Relaxed structures from a DFT study of interstitial Ag at the Zn core of the 30° Shockley partial in ZnS (F-43m)

They can include metastable forms and reference structures, such as a clean host or a free molecule. Learned potentials proposed many of the starting structures, and made any amorphous part.

The defect in the dipole's cell (AgS288Zn288, charge +1), relaxed in r2SCAN:
577
Lattice="20.4859 -18.6917 0.9476 19.2474 18.6917 -1.1336 0 0 15.2456" pbc="T T T"
S 10.459 8.902 -0.546
Zn 25.9 9.776 -0.524
S 25.896 12.079 -0.485
S 21.556 5.833 -0.361
Zn 17.108 6.574 -0.359
Zn 23.73 6.645 -0.422
S 17.103 8.917 -0.394
S 23.714 8.959 -0.44
Zn 12.675 9.648 -0.449
Zn 19.303 9.706 -0.391
S 12.702 12.012 -0.44
S 19.316 12.041 -0.371
Zn 14.922 12.782 -0.379
Zn 21.521 12.845 -0.401
Zn 21.608 3.51 -0.276
S 21.552 15.174 -0.335
Zn 17.194 15.929 -0.293
S 24.026 -0.407 -0.074
Zn 19.603 0.387 -0.086
Zn 26.144 0.443 -0.098
Zn 12.991 0.324 -0.017
S 22.005 -3.505 0.096
Zn 17.554 -2.727 0.096
Zn 24.19 -2.745 0.125
S 15.389 -3.516 0.171
S 28.754 -3.458 0.232
Zn 28.733 -5.855 0.322
S 13.264 -6.647 0.359
Zn 11.033 -2.727 0.391
Zn 8.855 -5.83 0.557
S 35.452 -3.557 0.643
S 8.838 -3.537 0.642
Zn 30.985 -2.793 0.574
Zn 4.518 -2.705 0.745
S 31.169 -0.409 0.832
S 37.775 -0.42 0.763
Zn 35.621 0.382 0.816
S 4.58 -0.374 0.853
Zn 2.423 0.409 0.918
Zn 9.14 0.304 0.97
S 35.746 2.708 0.989
Zn 4.835 3.511 1.099
Zn 31.468 3.626 1.135
S 9.327 2.672 1.227
S 31.446 5.91 1.19
Zn 29.248 0.643 1.331
Zn 7.122 6.579 1.26
S 29.255 2.881 1.353
S 11.564 5.752 1.421
Zn 27.016 6.706 1.36
S 27.011 9.001 1.371
Zn 24.811 12.876 1.431
Zn 11.575 3.361 1.47
S 24.854 5.861 1.479
Zn 13.769 6.529 1.501
Zn 20.429 6.608 1.542
S 13.783 8.891 1.463
S 20.414 8.937 1.514
Zn 15.989 9.67 1.511
Zn 22.606 9.743 1.47
S 16.014 12.019 1.526
S 22.611 12.064 1.497
Zn 18.225 12.809 1.54
S 16.12 2.704 1.611
S 22.737 2.717 1.637
Zn 18.299 3.484 1.636
Zn 24.879 3.552 1.553
S 18.243 5.819 1.553
S 18.266 15.149 1.606
Zn 20.483 15.958 1.582
S 20.733 -0.402 1.833
S 27.327 -0.392 1.824
Zn 16.31 0.372 1.822
Zn 22.887 0.396 1.814
S 14.168 -0.413 1.891
S 23.081 -15.946 2.03
S 18.686 -3.507 2.008
S 25.357 -3.495 2.044
Zn 20.862 -2.733 1.989
Zn 18.715 -15.173 2.065
S 18.763 -12.844 2.132
S 25.373 -12.832 2.123
Zn 20.973 -12.055 2.106
S 20.985 -9.719 2.125
Zn 23.191 -8.951 2.132
S 23.184 -6.605 2.096
Zn 25.385 -5.856 2.136
Zn 18.74 -5.834 2.094
Zn 27.559 -2.764 2.096
Zn 14.257 -2.728 2.072
Zn 14.415 -12.03 2.218
S 27.622 -9.743 2.199
Zn 16.585 -8.933 2.17
S 16.555 -6.616 2.151
S 29.853 -6.623 2.237
S 14.392 -9.727 2.253
Zn 29.838 -9.004 2.29
Zn 12.157 -5.862 2.272
S 12.123 -3.579 2.26
Zn 9.969 -8.921 2.396
S 9.953 -6.625 2.446
Zn 32.079 -5.905 2.399
S 32.117 -3.533 2.464
Zn 34.362 -2.78 2.545
S 5.578 -3.503 2.638
Zn 7.794 -2.691 2.568
S 34.482 -0.43 2.702
Zn 38.885 0.391 2.679
S 1.317 -0.395 2.817
S 7.833 -0.387 2.754
Zn 5.705 0.405 2.763
Zn 32.361 0.431 2.762
Zn 34.703 3.528 2.905
S 5.929 2.745 3.005
S 32.482 2.736 3.011
Zn 8.202 3.427 3.117
Zn 30.348 6.695 3.111
S 8.221 5.803 3.172
Zn 28.11 3.657 3.266
S 28.141 5.936 3.251
Zn 10.448 6.528 3.309
S 10.459 8.907 3.258
Zn 25.899 9.78 3.285
S 25.895 12.083 3.326
S 12.767 2.664 3.417
S 14.914 5.796 3.418
S 21.555 5.834 3.45
Zn 23.727 6.649 3.384
S 17.105 8.915 3.419
S 23.713 8.963 3.37
Zn 12.672 9.66 3.357
Zn 19.305 9.705 3.422
S 12.696 12.025 3.358
S 19.319 12.04 3.441
Zn 14.918 12.786 3.429
Zn 21.523 12.844 3.412
S 26.007 2.75 3.463
Zn 14.953 3.446 3.497
Zn 21.606 3.51 3.532
Zn 17.11 6.573 3.453
S 21.553 15.173 3.478
Zn 17.188 15.93 3.515
S 19.441 2.713 3.555
S 10.93 -0.537 3.694
S 17.445 -0.402 3.743
S 24.024 -0.405 3.738
Zn 19.602 0.387 3.722
Zn 26.141 0.448 3.681
Zn 12.992 0.324 3.795
Zn 22 -15.17 3.94
S 22.004 -3.505 3.906
Zn 17.553 -2.727 3.905
Zn 24.188 -2.745 3.924
S 19.779 -15.967 3.963
S 22.061 -12.831 4.008
Zn 17.685 -12.05 4.045
Zn 24.28 -12.064 4.028
S 24.301 -9.714 4.041
Zn 19.88 -8.944 4.031
S 19.86 -6.612 4.001
Zn 22.052 -5.845 3.993
S 15.388 -3.516 3.981
S 28.753 -3.456 4.033
S 15.479 -12.849 4.111
S 17.681 -9.727 4.07
Zn 26.517 -8.97 4.095
S 26.524 -6.602 4.051
Zn 28.735 -5.852 4.121
Zn 15.437 -5.83 4.059
Zn 13.288 -8.946 4.168
S 13.263 -6.648 4.17
Zn 11.033 -2.726 4.202
S 11.078 -9.702 4.288
Zn 8.855 -5.828 4.368
S 35.445 -3.555 4.446
Zn 30.99 -2.791 4.359
S 8.838 -3.536 4.454
Zn 4.519 -2.706 4.558
S 31.173 -0.408 4.628
S 37.77 -0.419 4.574
Zn 35.611 0.38 4.618
S 4.582 -0.374 4.664
Zn 2.424 0.408 4.73
Zn 9.139 0.305 4.78
S 35.744 2.706 4.799
Zn 4.835 3.51 4.91
Zn 31.472 3.615 4.93
S 9.326 2.673 5.038
S 31.446 5.902 4.998
Zn 29.256 0.644 5.113
Zn 7.122 6.577 5.07
S 29.253 2.882 5.156
S 11.564 5.753 5.23
Zn 27.014 6.715 5.16
S 27.01 9.008 5.18
Zn 24.812 12.875 5.244
Zn 11.575 3.362 5.281
Zn 24.869 3.567 5.349
S 24.851 5.872 5.288
Zn 13.768 6.531 5.31
S 13.781 8.895 5.268
S 20.416 8.937 5.327
Zn 15.989 9.671 5.32
Zn 22.607 9.742 5.284
S 16.013 12.021 5.334
S 22.612 12.063 5.31
Zn 18.225 12.81 5.35
S 16.122 2.704 5.424
S 22.734 2.719 5.448
Zn 18.3 3.484 5.449
S 18.245 5.819 5.366
Zn 20.431 6.608 5.355
S 18.264 15.149 5.414
Zn 20.481 15.958 5.392
S 20.728 -0.403 5.644
S 27.333 -0.393 5.617
Zn 16.312 0.371 5.635
Zn 22.877 0.398 5.617
S 14.169 -0.412 5.703
S 23.082 -15.946 5.842
S 18.682 -3.509 5.818
Zn 20.856 -2.734 5.795
Zn 18.711 -15.174 5.875
S 18.761 -12.846 5.943
S 25.373 -12.833 5.934
Zn 20.971 -12.057 5.917
S 20.984 -9.72 5.936
Zn 23.189 -8.954 5.942
S 23.182 -6.606 5.907
Zn 25.383 -5.861 5.941
Zn 18.738 -5.836 5.903
S 25.352 -3.497 5.852
Zn 27.551 -2.769 5.883
Zn 14.258 -2.728 5.883
Zn 14.413 -12.033 6.026
S 27.622 -9.745 6.009
Zn 16.584 -8.935 5.98
S 16.553 -6.618 5.962
S 29.854 -6.628 6.04
S 14.39 -9.73 6.063
Zn 29.839 -9.01 6.096
Zn 12.158 -5.861 6.083
S 12.123 -3.578 6.071
Zn 9.969 -8.918 6.207
Zn 32.079 -5.907 6.203
S 9.953 -6.623 6.257
S 32.114 -3.532 6.265
Zn 34.364 -2.783 6.351
Zn 7.795 -2.691 6.38
S 5.579 -3.503 6.45
S 34.482 -0.433 6.515
Zn 32.367 0.429 6.531
Zn 38.883 0.39 6.487
S 1.315 -0.395 6.627
S 7.834 -0.386 6.566
Zn 5.706 0.405 6.575
Zn 34.701 3.527 6.712
S 5.929 2.745 6.817
S 32.479 2.73 6.817
Zn 8.202 3.426 6.929
Zn 30.352 6.699 6.916
Zn 28.106 3.689 7.049
S 8.22 5.801 6.984
S 28.139 5.959 7.056
Zn 10.448 6.523 7.119
S 10.46 8.902 7.066
Zn 25.901 9.777 7.099
S 25.896 12.081 7.139
S 12.766 2.665 7.228
S 14.913 5.798 7.228
Zn 23.73 6.647 7.202
S 17.103 8.917 7.23
S 23.715 8.961 7.185
Zn 12.673 9.655 7.165
Zn 19.304 9.706 7.233
S 12.699 12.022 7.161
Zn 14.921 12.784 7.238
Zn 21.522 12.844 7.223
S 26.003 2.78 7.267
Zn 14.953 3.447 7.308
Zn 21.608 3.511 7.346
S 21.557 5.833 7.263
Zn 17.109 6.574 7.264
S 19.317 12.041 7.252
S 21.552 15.173 7.289
Zn 17.189 15.93 7.325
Zn 26.095 0.493 7.384
S 19.443 2.713 7.368
S 10.931 -0.538 7.507
S 24.017 -0.405 7.549
Zn 19.604 0.387 7.538
S 17.447 -0.402 7.556
Zn 12.992 0.325 7.606
S 21.993 -3.508 7.715
Zn 17.554 -2.727 7.718
Zn 24.17 -2.748 7.717
S 19.777 -15.968 7.774
Zn 21.999 -15.172 7.751
S 22.059 -12.833 7.819
Zn 24.278 -12.068 7.838
Zn 19.877 -8.946 7.841
S 19.856 -6.614 7.812
Zn 22.047 -5.849 7.802
S 15.39 -3.516 7.793
S 28.751 -3.474 7.829
S 15.476 -12.851 7.921
Zn 17.683 -12.052 7.855
S 17.679 -9.729 7.881
S 24.299 -9.717 7.852
Zn 26.515 -8.98 7.905
S 26.52 -6.608 7.861
Zn 28.735 -5.883 7.923
Zn 15.438 -5.829 7.87
Zn 13.289 -8.944 7.978
S 13.264 -6.646 7.981
Zn 11.034 -2.726 8.014
S 11.08 -9.699 8.098
Zn 8.855 -5.828 8.18
Zn 30.995 -2.792 8.15
S 35.444 -3.555 8.254
S 8.839 -3.536 8.266
Zn 4.518 -2.706 8.369
S 31.139 -0.387 8.433
S 37.771 -0.419 8.385
Zn 35.615 0.384 8.425
S 4.581 -0.374 8.476
Zn 2.423 0.408 8.542
Zn 9.14 0.304 8.593
S 35.742 2.709 8.61
Zn 4.835 3.508 8.722
Zn 31.477 3.623 8.73
Zn 29.192 0.729 8.802
S 9.326 2.673 8.85
S 31.447 5.908 8.807
Zn 7.121 6.573 8.882
S 29.239 2.935 8.953
S 11.563 5.754 9.043
Zn 27.018 6.707 8.983
S 27.012 9.002 8.995
Zn 11.574 3.362 9.092
S 24.856 5.864 9.105
Zn 13.767 6.531 9.122
S 13.779 8.896 9.08
S 20.415 8.937 9.138
Zn 15.988 9.671 9.132
Zn 22.607 9.742 9.096
S 16.01 12.022 9.146
S 22.611 12.063 9.122
Zn 24.812 12.875 9.055
S 16.121 2.705 9.235
Zn 24.875 3.557 9.184
S 18.244 5.819 9.177
Zn 20.43 6.608 9.166
Zn 18.224 12.81 9.161
S 18.262 15.15 9.225
Zn 20.48 15.958 9.203
S 22.738 2.718 9.262
Zn 18.3 3.484 9.26
S 27.282 -0.396 9.409
Zn 16.311 0.372 9.446
Zn 22.887 0.401 9.446
S 14.168 -0.412 9.514
S 20.736 -0.401 9.457
S 18.685 -3.508 9.632
Zn 27.463 -2.902 9.633
Zn 20.859 -2.732 9.613
S 23.081 -15.947 9.653
Zn 18.71 -15.175 9.685
S 25.372 -12.834 9.746
Zn 20.969 -12.061 9.728
S 20.978 -9.725 9.747
S 23.168 -6.618 9.719
Zn 18.739 -5.835 9.717
S 25.289 -3.527 9.668
Zn 14.258 -2.728 9.695
S 18.758 -12.847 9.754
Zn 14.415 -12.029 9.836
S 27.62 -9.748 9.821
Zn 23.183 -8.965 9.753
Zn 16.585 -8.933 9.792
S 16.554 -6.617 9.774
S 29.859 -6.639 9.846
Zn 25.368 -5.896 9.753
S 14.391 -9.727 9.875
Zn 29.842 -9.027 9.906
Zn 12.158 -5.862 9.895
S 12.124 -3.578 9.883
Zn 9.97 -8.92 10.019
Zn 32.089 -5.926 10.008
S 9.953 -6.624 10.069
S 32.12 -3.541 10.064
Zn 34.376 -2.779 10.161
Zn 7.794 -2.691 10.192
S 5.579 -3.504 10.262
S 34.482 -0.43 10.318
Zn 38.882 0.39 10.299
S 1.314 -0.395 10.439
S 7.834 -0.387 10.377
Zn 5.705 0.404 10.386
Zn 32.38 0.456 10.361
Zn 34.703 3.533 10.523
S 5.929 2.745 10.629
S 32.474 2.748 10.627
Ag 29.34 -1.162 10.724
Zn 8.202 3.425 10.74
Zn 30.352 6.695 10.73
S 8.22 5.801 10.796
Zn 28.108 3.66 10.899
S 28.143 5.937 10.878
Zn 10.448 6.524 10.933
S 10.457 8.904 10.883
Zn 25.901 9.776 10.911
S 25.896 12.08 10.95
S 12.766 2.665 11.04
S 14.912 5.798 11.039
Zn 23.73 6.646 11.014
S 17.102 8.917 11.041
S 23.715 8.96 10.996
Zn 12.672 9.653 10.979
Zn 19.303 9.706 11.044
S 12.695 12.023 10.979
Zn 21.521 12.844 11.034
S 26.011 2.748 11.091
Zn 14.952 3.447 11.119
S 21.557 5.833 11.074
Zn 17.108 6.574 11.075
S 19.316 12.041 11.063
Zn 14.92 12.784 11.052
S 21.551 15.173 11.1
Zn 17.19 15.931 11.137
S 19.443 2.713 11.179
Zn 21.607 3.511 11.16
S 10.93 -0.538 11.317
Zn 19.604 0.386 11.349
Zn 26.136 0.456 11.339
S 17.447 -0.402 11.366
S 24.027 -0.407 11.367
Zn 12.991 0.324 11.417
S 21.997 -3.507 11.533
Zn 17.554 -2.727 11.53
S 19.776 -15.968 11.585
Zn 21.998 -15.173 11.563
S 22.057 -12.834 11.631
S 19.857 -6.613 11.625
Zn 22.048 -5.848 11.621
S 15.389 -3.516 11.605
Zn 24.174 -2.742 11.578
S 15.477 -12.846 11.733
Zn 24.277 -12.071 11.651
Zn 17.685 -12.05 11.667
S 17.68 -9.727 11.693
S 24.295 -9.72 11.664
Zn 26.511 -8.99 11.72
Zn 19.879 -8.945 11.655
S 26.513 -6.615 11.676
Zn 28.741 -5.976 11.747
Zn 15.438 -5.829 11.682
S 28.741 -3.517 11.682
Zn 13.288 -8.945 11.79
S 13.264 -6.647 11.793
Zn 11.034 -2.726 11.825
S 11.079 -9.703 11.91
Zn 8.855 -5.829 11.992
Zn 31.082 -2.941 12.035
S 35.443 -3.553 12.068
S 8.838 -3.537 12.077
Zn 4.518 -2.706 12.18
S 37.767 -0.418 12.196
Zn 35.611 0.389 12.236
S 4.581 -0.374 12.287
S 31.227 -0.421 12.284
Zn 9.139 0.304 12.404
Zn 2.423 0.408 12.353
S 35.74 2.712 12.42
Zn 4.835 3.509 12.533
Zn 31.481 3.629 12.553
S 31.451 5.912 12.622
S 9.326 2.672 12.661
Zn 7.121 6.573 12.695
S 29.264 2.906 12.796
Zn 27.017 6.705 12.794
S 27.012 9 12.805
Zn 29.299 0.684 12.85
Zn 11.574 3.361 12.904
S 11.563 5.753 12.855
S 24.855 5.86 12.915
Zn 13.767 6.531 12.934
S 13.779 8.895 12.893
S 20.414 8.937 12.948
Zn 15.987 9.671 12.944
Zn 22.606 9.742 12.907
S 22.611 12.063 12.933
Zn 24.812 12.875 12.866
S 16.121 2.704 13.046
Zn 24.879 3.552 12.995
S 18.244 5.819 12.987
Zn 20.43 6.608 12.977
S 16.01 12.022 12.958
Zn 18.224 12.81 12.972
S 18.262 15.15 13.036
Zn 20.481 15.958 13.015
S 22.738 2.717 13.073
Zn 18.299 3.484 13.071
S 14.168 -0.412 13.325
S 20.733 -0.402 13.268
S 27.354 -0.381 13.267
Zn 16.311 0.372 13.257
Zn 22.886 0.398 13.255
S 18.684 -3.508 13.444
Zn 20.858 -2.732 13.428
S 23.081 -15.947 13.465
Zn 18.712 -15.173 13.497
Zn 20.972 -12.056 13.54
S 23.184 -6.605 13.53
Zn 18.739 -5.834 13.529
S 25.357 -3.495 13.482
Zn 14.258 -2.728 13.507
S 18.761 -12.844 13.566
S 25.372 -12.834 13.558
Zn 14.419 -12.026 13.65
S 20.984 -9.719 13.559
S 27.62 -9.748 13.635
Zn 23.189 -8.953 13.567
Zn 16.586 -8.932 13.604
S 16.554 -6.616 13.585
Zn 25.384 -5.858 13.577
Zn 27.553 -2.765 13.56
S 14.392 -9.725 13.687
Zn 29.84 -9.025 13.73
S 29.857 -6.638 13.684
Zn 12.157 -5.862 13.706
S 12.123 -3.578 13.694
Zn 9.97 -8.921 13.83
Zn 32.092 -5.944 13.844
S 9.953 -6.626 13.88
S 32.143 -3.567 13.946
Zn 34.386 -2.785 13.986
Zn 7.794 -2.691 14.003
S 5.578 -3.504 14.073
S 34.489 -0.432 14.136
Zn 38.883 0.392 14.11
S 1.314 -0.394 14.25
S 7.834 -0.387 14.188
Zn 5.705 0.405 14.198
Zn 32.411 0.475 14.302
Zn 34.717 3.539 14.341
S 5.929 2.745 14.44
S 32.486 2.765 14.452
Zn 30.35 6.695 14.544
Zn 8.202 3.426 14.552
S 8.22 5.801 14.608
Zn 28.109 3.665 14.718
S 28.142 5.941 14.689
Zn 10.448 6.523 14.746
S 12.766 2.664 14.851
S 26.011 2.744 14.9
Zn 14.952 3.447 14.93
S 14.912 5.798 14.851
S 19.442 2.713 14.99
S 10.931 -0.538 15.13
S 17.446 -0.401 15.178
S 19.776 -15.966 15.396
Zn 21.999 -15.17 15.374
S 22.06 -12.831 15.442
S 19.861 -6.611 15.436
Zn 22.053 -5.844 15.43
S 15.481 -12.841 15.546
Zn 24.279 -12.065 15.462
Zn 17.689 -12.047 15.48
S 17.683 -9.724 15.505
S 24.301 -9.714 15.475
Zn 26.517 -8.973 15.532
Zn 19.881 -8.942 15.466
S 26.524 -6.603 15.487
Zn 15.438 -5.829 15.494
Zn 13.288 -8.945 15.603
S 11.079 -9.702 15.722
